DFT results

Formula & Symmetry & Functional & Remark & Energy of mixing from Pt3Ga and Pd3Ga in the Pm-3m structure [meV/atom] \\
\hline
Ga$_2$Pd$_5$Pt & No. 139 & MACE-MPA-0 (machine-learned potential) & doubtful: the cell and its end members may not have kept one structure & -8.089 \\
PdPt5Ga2 & I4/mmm & DFT-PBE & doubtful: the cell and its end members may not have kept one structure & -2.534 \\